DFT results

[optB88-vdW] BaMgSi (space group #62), Mg(Ba)^×, 24-atom cell, from the pure elements (remark: doubtful: it includes the strain energy of another functional's geometry): ΔE_f = 1.33 eV
[SevenNet-0 (machine-learned potential)] Pd5CdP (space group #123), V(Cd)^×, 28-atom cell, from the pure elements: ΔE_f = 2.23 eV
[r²SCAN] NbNi2Al (space group #123), (110) face, 9.8 Å film: mean NN distance = 2.466 Å, slab thickness between the outermost nuclei = 8.139 Å, shortest interatomic distance d_min = 2.341 Å
[HISS] LaCo2 (space group #191), (11-20) face, 9.7 Å film: calculated band gap = 0.00 eV
[SCAN] Mg3RhAl3Si2 (space group #157), Si(Mg)^×, 54-atom cell: density of states within about 0.4 eV of the Fermi energy = 0.316 states/eV per atom
[GGA-PBEsol] Ti2Co7 (space group #69), (001) face, 11.6 Å film: total magnetic moment per atom = 0.86 μB/atom
[HSE06+D3(BJ)] Bi2Sb2STe5 (space group Cm): calculated maximum bandgap in the neighbourhood of the Fermi energy = 0.710 eV, calculated electronic gap between occupied and empty levels = 0.710 eV
[PET-OMat-S (machine-learned potential)] Ba3Au2Ge4 (space group #12), Ge(Au)^×, 27-atom cell, from the pure elements: ΔE_f = 0.39 eV
[WC] TiNb (space group #123), (110) face, 7.2 Å film (remark: doubtful: it includes the strain energy of another functional's geometry): surface energy σ = 2.16 J/m2
[optB86b-vdW] barium indium oxide (Ba2In2O5) (space group #12), (001) face, 17.8 Å film: electron affinity = 3.87 eV
[GGA-PBEsol] NiCo2Se4 (space group #12), (010) face, 5.3 Å film: mean NN distance = 2.280 Å, slab thickness between the outermost nuclei = 4.000 Å, shortest interatomic distance d_min = 2.243 Å
[r²SCAN+SOC] ZrPdSi (space group P-62m), (10-10) surface, 22.8 Å film: E_vac − E_F = 3.21 eV